Mn4VTa3 (space group P4/mmm) | r2SCAN meta-GGA | magnetization M 0.2 μB/atom
Cs2CaPuCl6 (space group Fm-3m) | r2SCAN+rVV10 | magnetization M 0.6 μB/atom
Ce3LaRb4Te8 (space group R-3m) | r2SCAN+rVV10 | magnetization M 0.1 μB/atom
NpPbLiBr6 (space group P-31c) | r2SCAN+rVV10 | magnetization M 0.4 μB/atom
Yb2TiB2O6 (space group C2/m) | r2SCAN+U | magnetization M 0.0 μB/atom
FeCoAlSi (space group F-43m) | r2SCAN meta-GGA | magnetization M 0.0 μB/atom
Tl3Ba7O2 (space group Cmmm) | r2SCAN meta-GGA | magnetization M 0.0 μB/atom
Cu4PdNi4 (space group I4/mmm) | r2SCAN meta-GGA | magnetization M 0.0 μB/atom
CaYO4 (space group Cm) | r2SCAN meta-GGA | magnetization M 0.0 μB/atom
FeBe12 (space group I4/mmm) | r2SCAN meta-GGA | magnetization M 0.0 μB/atom
GaMnCrN (space group P-3m1) | r2SCAN meta-GGA | magnetization M 0.0 μB/atom
Pd8V2Sb (space group C2/m) | r2SCAN meta-GGA | magnetization M 0.0 μB/atom